crystal & space group & case & functional & remark & result \\
\hline
MeSH adsorbed on amorphous SiO2 with 4.1 Si-CH3 per nm² & - & associative (non-dissociative) adsorption at 0.69 nm⁻² & r2SCAN+rVV10 & not checked against measurements; one small patch, and a learned potential made the glass & E$_{ad}$ (negative values indicate attraction to the surface) -0.46 eV \\
fluorinated m-HfO$_{2}$($\bar{1}$11) slab with F coverage of 18.3 nm⁻² & - & one impact of a neutral 35 eV Ar atom, incident along the normal, aimed at a point 0.1 Å from the highest Hf atom, on a line that passes 0.54 Å from F 1.8 Å above the top and 0.10 Å from Hf at the top, slab at 0 K, depths below the host's highest atom, negative above it & r2SCAN molecular dynamics & one trajectory, not a mean & projectile kinetic energy at 36 fs 5.92 eV; projectile kinetic energy at 49.5 fs 3.65 eV; projectile kinetic energy at 78.9 fs 4.38 eV; projectile kinetic energy at 106.6 fs 4.89 eV; projectile kinetic energy at 146.3 fs 4.99 eV; projectile kinetic energy at 172.2 fs 4.98 eV \\
amorphous InGaZnO$_{4}$ with a low mass density of 5.53 g cm⁻³ & - & O atom (neighbours Ga at 1.85 Å (which has 4 O), Ga at 1.87 Å (4 O), Zn at 2.02 Å (4 O)), sample 2, generated by quenching, no defect introduced & HSE06 ΔSCF on r2SCAN geometries & not checked against measurements; a learned potential made the glass & E$_{B}$(O 1s) − ⟨E$_{B}$(O 1s, defect-free film)⟩ 0.40 eV \\
CH$_{3}$NCH$_{2}$* dissociation to CH$_{2}$NCH$_{2}$* + H* at the (111) surface of copper & - & - & harmonic transition-state theory on r2SCAN+rVV10//rev-vdW-DF2 & the same calculation in rev-vdW-DF2 missed its lab check on barriers & log10 k$_{f}$(200 °C) in s⁻¹ 3.2; log10 k$_{f}$(300 °C) in s⁻¹ 4.7; log10 k$_{f}$(400 °C) in s⁻¹ 5.8; log10 of the reverse rate coefficient in s⁻¹ per surface site at 300 °C, for unit coverages of the reacting species 7.6; base-10 logarithm of the reactive sticking coefficient at 300 °C -3.6 \\
BCl$_{2}$(PH$_{3}$) → BCl(PH$_{3}$) + Cl (gas phase) & - & - & B2GP-PLYP-D3(BJ)//ωB97X-D3(BJ) & not checked against measurements; a ground state's spin is unsure; a ligand is only loosely held, with no true bond & energy required to break the bond at T = 0 K 4.35 eV \\
Ta(NH2)(HI)I3 adsorbed on N-terminated ε-TaN(10-11) & - & - & rev-vdW-DF2 & this method missed its lab check; some starts fell apart, so it may be short-lived & E$_{form}$ using solid Ta and HI, NH$_{3}$ and H$_{2}$ gases as references -7.47 eV \\
the gas-phase ion-pair formation e⁻ + FeCl2(CO)3 → FeCl(CO)3⁺ + Cl⁻ + e⁻ & - & - & ωB97M-V//ωB97X-D3(BJ) & not checked against measurements; a ground state's spin is unsure & reaction threshold energy from thermochemistry at 0 K 6.96 eV \\
interstitial O at the asymmetric 77° grain boundary (9 -5 -4 -3)/(-3 8 -5 -7) in hcp Ru & - & site ranked 3 of 116 from the most stable by a learned potential, 1.09 solute atoms per nm² & DFT-PBEsol & not checked against measurements & segregation energy relative to the most stable bulk Ru site (negative = bound) -2.35 eV \\
silicon nitride (Si$_{3}$N$_{4}$) & P6$_{3}$/m, hexagonal & isostructural with β-Si$_{3}$N$_{4}$, [0001] tensile strain under uniaxial stress conditions & DFT (r2SCAN) & not checked against measurements & engineering strain corresponding to the ideal tensile strength 22.5 % \\
gaseous Ir(thd)(CO)2⁺ & - & doublet, cation of: dicarbonyl(2,2,6,6-tetramethyl-3,5-heptanedionato)iridium & ωB97X-D3(BJ) & - & energy of zero-point vibrations 8.239 eV \\
an isolated pair of neutral Sn and Ta atoms & - & lowest electronic state found, spin-unrestricted & scalar-relativistic CCSD(T) & less sure, as one determinant describes the pair poorly; unlike r2SCAN's & number of excess majority-spin electrons at a distance of 1.6 Å 1 \\
amorphous Ga2O3 & - & Ga atom (with a share of the trapped electrons; neighbours O at 1.87, 1.89 and 1.96 Å; nearest metal Ga at 2.38 Å; 2.82 Å from the defect) at interstitial H (charge -1; as a hydroxyl; nearest metals Ga at 2.4 Å, Ga at 2.4 Å, Ga at 2.8 Å, Ga at 3.0 Å and Ga at 3.3 Å) & HSE06 ΔSCF on r2SCAN geometries & not checked against measurements; a learned potential made the glass; metals trap two of the electrons, and in HSE06 such forms are almost never as stable as charge +1; includes a lasting rearrangement of the glass; without the cell's charged background, about 0.2 eV higher per unit of positive charge & E$_{B}$(Ga 2p) − ⟨E$_{B}$(Ga 2p, defect-free film)⟩ -0.33 eV \\